First-principles data

N12 predicts that hexagonal Hf10In3Sb3 in P-62m has an electronic density of states near the Fermi level (within about 0.4 eV) of 0.663 states/eV per atom.

DFT-HSE06 gives Ta substituting for Hf (9-fold site) in Hf3CuGa3 in C2/m (16.7% Ta) an electronic density of states near the Fermi level (within about 0.4 eV) of 0.399 states/eV per atom.

r²SCAN+SOC predicts that Zn-site Ag (Ag_Zn) (next to 4 Pt and 4 Zn) in cubic ZrPtZn2 in F-43m (1 in 16) has an electronic density of states near the Fermi level (within about 0.4 eV) of 0.414 states/eV per atom.

DFT (LDA) predicts that a neutral N vacancy (V_N) in rhombohedral Zr3NO in R-3 (30-atom cell) has an electronic density of states near the Fermi level (within about 0.4 eV) of 0.471 states/eV per atom.

r²SCAN+SOC predicts that Ga substituting for Al (next to 6 Al, 6 Ni and 2 Pt) in PtNi2Al3 in Pmmm (1 in 12) has an electronic density of states near the Fermi level (within about 0.4 eV) of 0.407 states/eV per atom.

SCAN predicts that orthorhombic Zr2SeS in Imma has an electronic density of states near the Fermi level (within about 0.4 eV) of 0.584 states/eV per atom.

r²SCAN+SOC gives Y substituting for La (next to 2 Si and 4 Te) in La5SiTe4 in I4/m (1 in 20) an electronic density of states near the Fermi level (within about 0.4 eV) of 0.536 states/eV per atom.

r²SCAN+SOC gives Sb-site Sn (Sn_Sb) (site 1 of 2) in orthorhombic Sc4Sb3Se in Cmmm (1 in 12) an electronic density of states near the Fermi level (within about 0.4 eV) of 0.294 states/eV per atom.

DFT-r2SCAN gives tetragonal Sc5P4Se in I4/m an electronic density of states near the Fermi level (within about 0.4 eV) of 0.203 states/eV per atom.

HSEsol gives Ti-site Re (Re_Ti) in MoSi2-type Ti2Pd (1 in 18) an electronic density of states near the Fermi level (within about 0.4 eV) of 0.502 states/eV per atom.

DFT (LDA) gives S-site B (B_S) in monoclinic LaCu2Bi2S2O4 in C2/m (1 in 8) an electronic density of states near the Fermi level (within about 0.4 eV) of 0.221 states/eV per atom.

DFT-HSE06 predicts that a neutral Al vacancy (V_Al) (next to 9 Al and 3 Ga) in rhombohedral Ga2Al3 in R-3m (65-atom cell) has an electronic density of states near the Fermi level (within about 0.4 eV) of 0.336 states/eV per atom.

r²SCAN+D3(BJ) predicts that Y-site Sc (Sc_Y) in tetragonal Y2Zn2In in P4/mbm (1 in 12) has an electronic density of states near the Fermi level (within about 0.4 eV) of 0.656 states/eV per atom.

mBEEF gives a neutral Sn vacancy (V_Sn) in tetragonal Sc2Zn2Sn in P4/mbm (30-atom cell) an electronic density of states near the Fermi level (within about 0.4 eV) of 0.563 states/eV per atom.

SCAN+rVV10 gives Sn-site Mg (Mg_Sn) in tetragonal BaNi2SnSb in P4/nmm (10% Mg) an electronic density of states near the Fermi level (within about 0.4 eV) of 0.696 states/eV per atom.

DFT-r2SCAN gives Ta-site In (In_Ta) in rhombohedral TaRe3S4Te4 in R3m (1 in 4) an electronic density of states near the Fermi level (within about 0.4 eV) of 0.376 states/eV per atom.

MS0 predicts that tetragonal Nb2PtPd9 in P4/mmm has an electronic density of states near the Fermi level (within about 0.4 eV) of 0.450 states/eV per atom.

DFT-PBEsol gives orthorhombic TaNbVW9 in Imm2 an electronic density of states near the Fermi level (within about 0.4 eV) of 0.431 states/eV per atom, a G_H of 130.5 GPa, a Hill-averaged Young's modulus of 340.8 GPa, a highest Gamma-point phonon wavenumber of the calculated cell of 276.0 cm^-1, a mixing enthalpy with respect to Immm NbV2W9 and Immm Ta2NbW9 of 3.801 meV/atom and a Poisson's ratio from the Hill-averaged bulk and shear moduli of 0.305.

HSEsol gives tetragonal Nb3WCo2 in P4/mmm an electronic density of states near the Fermi level (within about 0.4 eV) of 0.448 states/eV per atom, a near-E_F spin polarization of 30.60 % and a max. atomic spin moment m_s of 1.897 Bohr magnetons.

HISS predicts that a neutral Hf vacancy in Ti5Hf2C2N5 in C2/m (42-atom cell) has an electronic density of states near the Fermi level (within about 0.4 eV) of 0.213 states/eV per atom.

DFT-PBEsol predicts that La5CSe4 in I4 has an electronic density of states near the Fermi level (within about 0.4 eV) of 0.466 states/eV per atom.

SOGGA predicts that orthorhombic Zr2ZnGa in Fmmm has an electronic density of states near the Fermi level (within about 0.4 eV) of 0.678 states/eV per atom.

WC predicts that Zn-site Cu (Cu_Zn) in trigonal Pt2ZnGa2 in P-3m1 (1 in 6) has an electronic density of states near the Fermi level (within about 0.4 eV) of 0.322 states/eV per atom.

DFT-r2SCAN predicts that neutral Sc on the Sn site (Sc_Sn) (site 1 of 2) in tetragonal ScPt12Sn3 in P4/mmm (32-atom cell) has an electronic density of states near the Fermi level (within about 0.4 eV) of 0.472 states/eV per atom.

DFT-r2SCAN predicts that Y-site Ti (Ti_Y) in tetragonal Y2ScGa9 in P4/mmm (1 in 4) has an electronic density of states near the Fermi level (within about 0.4 eV) of 0.365 states/eV per atom.

DFT-PBEsol predicts that hexagonal Ti4CrAlN2 in P-6m2 has an electronic density of states near the Fermi level (within about 0.4 eV) of 0.662 states/eV per atom, a near-E_F spin polarization of -7.52 % and a max. atomic spin moment m_s of 2.190 Bohr magnetons.

DFT-PBEsol gives monoclinic InPd2SnBi in C2/m an electronic density of states near the Fermi level (within about 0.4 eV) of 0.414 states/eV per atom, a G_H of 25.26 GPa, a Hill-averaged Young's modulus of 69.33 GPa, a Poisson's ratio from the Hill-averaged bulk and shear moduli of 0.372, a longitudinal wave velocity of the polycrystalline aggregate of 3.549 km/s and a shear sound speed (polycrystalline) of 1.601 km/s.

DFT-r2SCAN predicts that Ba4La3YTe8 in R-3m has an electronic density of states near the Fermi level (within about 0.4 eV) of 0.526 states/eV per atom.

SCAN+rVV10 gives a neutral C vacancy (site 1 of 4) in SnSi6C4Ge3 in Cm (42-atom cell) (remark: doubtful: a label or description may not fit the structure that was computed) an electronic density of states near the Fermi level (within about 0.4 eV) of 0.174 states/eV per atom.

DFT (LDA) predicts that Sc6Zn2Cd3Si in Amm2 has an electronic density of states near the Fermi level (within about 0.4 eV) of 0.814 states/eV per atom.

DFT-HSE06 predicts that In-site Al (Al_In) in tetragonal HfPd2In in P4/mmm (under +1.6% of biaxial strain in the (001) plane (on the ordered crystal's own axes), 1 in 8) has an electronic density of states near the Fermi level (within about 0.4 eV) of 0.390 states/eV per atom.

DFT-r2SCAN gives a neutral C vacancy (V_C) in hexagonal TiTa2AlC2 in P6_3/mmc (48-atom cell) an electronic density of states near the Fermi level (within about 0.4 eV) of 0.273 states/eV per atom.